Simulation summary

compound; space group; system; method; remark; result
oxygen vacancy in amorphous In–Zn–O (In:Zn = 1:3); -; 27 electron-trapping sites sampled, Fermi level at the CBM; DD-PBE0; "a learned potential made the glass; not checked against measurements"; "percentage of sites whose stable charge state is 0 59 %; percentage of sites whose stable charge state is +2 41 %"
regular Ga-O bond near the a-HfO2/a-InGa3Zn2O8 interface; -; 1.6 Å into the amorphous InGa3Zn2O8 from interface 2, total charge 0, reaction: among the atoms of Ga-O + H2, a step that breaks Ga-O, In-O, In-O, Hf-O, Hf-H and H-H and forms In-H, O-Hf and O-H; RPBE; "one path at one site in one model; a more direct path may be much lower; the reactants have a lower arrangement; not checked against measurements"; forward activation energy 1.31 eV
indium-doped ZrO2 in the polar Pca2_1 phase, In on 12.5% of cation sites with compensating V_O on 3.12% of O sites; -; zero pressure, one Zr28In4O62 SQS; DFT (r2SCAN); not checked against measurements; calculated energy band gap (counting any defect levels) 3.89 eV
zinc blende AlAs; F-43m, No. 216; P replacing Al (P_Al), q = +2; DFT (r2SCAN); -; "P–As interatomic distance (4 closest As neighbours) 2.38 angstrom; radial force constant kr between P and each of its 4 nearest As neighbours 4.6 eV/Å²"